First-principles data

reaction Ni(EtCp)2* → Ni(EtCp)* + (EtCp)* on Ni/Si-terminated NiSi(010) (axes b < a < c); rev-vdW-DF2 (remark: DFT didn't follow the whole path); nickel-carbon distance in the activated complex (bond being broken): 2.08 angstrom; magnitude of the imaginary vibrational wavenumber at the saddle point, slab kept rigid: 66 cm^-1; net Bader charge of the adsorbate at the transition state: -0.96 e; ΔZPE‡ (forward): -0.09 eV
near-interfacial Ag_i defect in an a-HfO₂/a-InGaZn₄O₇ stack, 3.7 Å into the amorphous InGaZn4O7 from interface 2, bonded to 4 O at charge +5, bonded to 3 O + 3 Zn at charge +1; HSE06 hybrid DFT (remark: one site in one model; the defect moves or rebonds away from this site; its depth differs with its charge; this method missed its lab check); Fermi-contact term A_iso for Ag-107, atom of highest spin density, q = +2: 17.5 MHz
a 2-atom Bi cluster on bare RuAl(110), unreacted with the surface; RPBE (remark: the same calculation in r2SCAN+rVV10 missed its lab check); heaped or upright minus flat-lying energy difference: 2.78 eV
amorphous indium-zinc oxide (2:1 In:Zn), O vacancy with one H 3.6 Å away (charge 0; as H on metal; the missing O was bonded to 3 In; the metals nearest to the vacant site are In at 2.0 Å, In at 2.0 Å, In at 2.7 Å, In at 3.4 Å and In at 3.5 Å); LAK on r²SCAN geometries (remark: not checked against measurements; a learned potential made the glass; it may ionize in a larger cell; this form is never the stable one in HSE06); rms width of the whole ESR spectrum from In, Ga and H hyperfine coupling: 268.1 mT; residual In, Ga and H hyperfine-induced ESR width without the dominant nucleus (SD of the full spectrum about its centre): 63.3 mT; spin-density participation ratio normalised to a cell of about 170 atoms: 0.052
Si₂Ta (P6₂22, No. 180), self-supporting film (orientation (101̄1), thickness 0.43 nm), 11 atomic layers, both faces Si-terminated and cut 0.67 Å above the next Si layer; r2SCAN meta-GGA (remark: this method missed its lab check on elements' work functions; magnetic here, unlike the bulk, perhaps spuriously); work function: 4.98 eV
amorphous Al₂O₃ surface at a coverage of 7.2 OH per nm², N atom (in C16H41HfN4; bonded to H, 2 C and Hf) of reacted Hf(NEt2)4 (turned into C16H41HfN4 (with H from the slab, on O)), coverage 0.45 per nm²; r²SCAN ΔSCF on r²SCAN+rVV10 geometries (remark: its lab check passed, but had no case like this; one small patch, and a learned potential made the glass; the surface is metastable, as it has a lower form; other products may be lower); N 1s binding energy (referenced to the vacuum level of the adsorbate-free surface, calibrated to one measured line): 404.24 eV
interstitial H near the interface of amorphous La2O3 on amorphous SiO2, 4.0 Å into the amorphous La2O3 from interface 1, bonded to 1 O at charge +2, bonded to 2 La at charge -1; HISS (remark: one site in one model; a metastable level in HSE06; the H stays a proton, with its electrons on the stack's own atoms; a charge may be bound only by the small cell; its depth differs with its charge; the same calculation in HSE06 missed its lab check); (0/-1) charge transition level above the a-La₂O₃ VBM: 2.85 eV
wurtzite BeO (P6₃mc, No. 186), erbium substitutional on beryllium; r2SCAN meta-GGA; number of unpaired electrons outside 4f shells in charge state +1: 0.0; number of unpaired electrons outside 4f shells in charge state 0: 1; number of unpaired electrons outside 4f shells in charge state -1: 0.0; number of unpaired electrons outside 4f shells in charge state -2: 1; number of unpaired electrons outside 4f shells in charge state -3: 0.0
gaseous SiH(NHtBu)2, name: bis(tert-butylamido)hydridosilicon; G0W0@ωB97X-D3(BJ)//ωB97X-D3(BJ) (remark: not checked against measurements); electron binding energy of occupied level 1, numbered downward from the highest with degenerate levels taken together: 7.0 eV; electron binding energy of occupied level 2, numbered downward from the highest with degenerate levels taken together: 8.9 eV; electron binding energy of occupied level 3, numbered downward from the highest with degenerate levels taken together: 9.1 eV; electron binding energy of occupied level 4, numbered downward from the highest with degenerate levels taken together: 9.9 eV; electron binding energy of occupied level 5, numbered downward from the highest with degenerate levels taken together: 11.5 eV; electron binding energy of occupied level 6, numbered downward from the highest with degenerate levels taken together: 12.1 eV
clean Co(0001) single-crystal surface, ordered monolayer of the carboxylic acid C12H25NO2 (R-COOH → RCOO* + ½ H2, R = 11-aminoundecyl), 5.44 molecules per nm², 2 per cell; optB88-vdW on rev-vdW-DF2 geometries (remark: not checked against measurements; noisy by about 0.05 eV); WF of the uncoated surface: 5.24 eV
elementary step Ta(CH₃)₃Cl₂* → Ta(CH₃)₃Cl* + Cl* on the Cl-precovered (7.2 per nm²) Al-terminated Al₃Ta(110) surface, 1.4 nm² cell; RPBE//rev-vdW-DF2 (remark: the layer has a lower arrangement that the search missed; the barrier may be far too high, as the path may not begin at the reactant's lowest pose; the surface itself rearranges; counts from the reactant's rearranged layer; may include a further rebuilding of the surface; only an estimate, as no saddle converged); apparent activation energy relative to the gas-phase reactant: 1.66 eV
α-cristobalite SiO2(101) with 4.9 single silanols per nm², band of the bend of CH bonded to two C and Ru (mixed with the Si-O stretch of OH bonded to Ru and Si; the 5th highest in wavenumber of 5 such; 7 modes per cell) at the reacting site before the step O-Ru(C5H5)* + HCOOH → O-Ru(O2CH)* + CpH (earlier: RuCp2 binds at O-H and loses Cp as CpH), 1.6 nm² cell; DFT (PBEsol) (remark: such values missed their lab check in r2SCAN+rVV10); harmonic band position averaged over modes with intensities as weights: 828 cm^-1
outward diffusion of B at the Rh(110) surface, 1.6 B atoms/nm², from its most stable site up to 2.15 Å deep to that on the surface; RPBE on rescaled rev-vdW-DF2 geometries (remark: not checked against measurements; a host atom moved far off its site); energy barrier for the entire pathway, neglecting zero-point vibrational energy: 0.22 eV
near-interface W_Ga plus H in an a-HfO₂/a-InGaZnO₄ stack, 1.4 Å into the amorphous InGaZnO4 from interface 1; HSE06 hybrid DFT (remark: one site in one model; this method missed its lab check); Fermi-contact term A_iso for W-183, atom of highest spin density, q = 0: -155.6 MHz
a-InGaZnO (In:Ga:Zn = 10:1:1), In atom (bonded to 6 O at 2.08 to 2.34 Å), defect-free, quenched sample 6; r²SCAN with semicore states (remark: such values missed their lab check, which had only other elements; a learned potential made the glass); ¹¹⁵In nuclear quadrupole coupling constant (C_Q): -233 MHz
amorphous gallium-zinc oxide (1:5 Ga:Zn), Zn atom (bonded to 4 O at 1.90 to 1.98 Å), defect-free, quenched sample 6; LAK on r²SCAN geometries (remark: such values missed their lab check; a learned potential made the glass); nuclear quadrupole coupling constant C_Q of ⁶⁷Zn: -17.6 MHz